Q: What does r2SCAN meta-GGA give for the Ru (101̄3) grain boundary with C segregated to interstitial sites 1 and 3?
A: The segregation energy per defect is -0.831 eV, the boundary energy is -0.401 J/m², the excess volume is 0.538 Å and the specific resistance is 0.6631 fΩ m².

Task: estimate the PET-MAD (a learned potential) result for S migration along the Si⁰-Si³⁺-O path at the Si(110)/SiO₂ interface (model D, entry 49, Si-Si bond length 2.41 Å, Si-O-Si bond angle 145°).
Answer: energy change in the hop 3.36 eV and migration barrier 3.71 eV

Task: estimate the r2SCAN (VASP, relaxed) result for Se in a void of the film (site 1, with 2 Ti and 4 Si as neighbours) at a contact of amorphous Ti0.50Si0.50 on Si, sample 11.
Answer: segregation energy from the bulk -1.72 eV, shift of the electron barrier -0.0404 eV and volume added by the dopant 14.2 Å³

Q: What does a tunnelling model on r2SCAN (VASP, relaxed) give for an amorphous Ti₀.₅₀(Si,Ge)0.50 contact to Si₀.₅Ge₀.₅ with Sb substituted for Si at film site 11 (coordinated to 7 Ti and 3 Si, wide sample 3)?
A: The log10 of the contact resistivity in Ω cm² is -9.01.

Q: What does a tunnelling model on HSE06 with spin–orbit coupling give for S for Si in plane 4 (site 1, with 4 Si as neighbours) at a contact of amorphous Ti0.50Si0.50 on Si, wide sample 9?
A: The log10 of the contact resistivity in Ω cm² is -9.36.

Q: What does a tunnelling model on r2SCAN (VASP, relaxed) give for the arsenic impurity occupying silicon site 2 in plane 4, surrounded by 4 Si, at an amorphous Co₀.₅₀Si₀.₅₀ contact on silicon (sample 2)?
A: The log10 of the contact resistivity in Ω cm² is -9.46.

Task: estimate the r2SCAN (VASP, relaxed, spin orbit: False) result for the boron impurity occupying silicon site 2 in plane 2, surrounded by 4 Si, at an amorphous Hf₀.₅₀Si₀.₅₀ contact on silicon (sample 1).
Answer: segregation energy from the bulk -0.532 eV, shift of the electron barrier 0.355 eV and volume added by the dopant -10.4 Å³

Task: estimate the PET-MAD (a learned potential) result for the Ru(101̄3) GB with O_Ru at the compressed site.
Answer: segregation energy per defect -0.354 eV and excess volume 0.623 Å

Q: What does HSE06 with spin–orbit coupling give for the amorphous Ti₀.₅₀(Si,Ge)0.50 contact to Si₀.₅Ge₀.₅ with Si replaced by P at film site 9 (sample 6, neighbouring atoms 4 Ti, 1 Ge and 1 Si)?
A: The segregation energy from the bulk is -1.49 eV and the shift of the electron barrier is -0.0122 eV.

Task: estimate the PET-MAD (a learned potential) result for a (11-23) grain boundary in Ru with its tight atom taken out.
Answer: segregation energy per defect -1.81 eV, boundary energy 1.88 J/m² and excess volume 0.284 Å

Task: estimate the PET-OMATPES (a learned potential) result for a Σ5 twist (100) grain boundary in Co with S in hole 1 and B in hole 2 and B in hole 3.
Answer: segregation energy per defect -1.50 eV, boundary energy -1.10 J/m² and excess volume 0.696 Å

Task: estimate the PET-MAD (a learned potential) result for the Ge jump along O–Sn–O at Si(001)/SiO₂ with interface roughness (Sn replacing Si⁴⁺, around 32, Si–O–Si bond angles of 163° and 128°).
Answer: formation energy relative to the atom in crystalline Si 3.88 eV and energy change in the hop -3.34 eV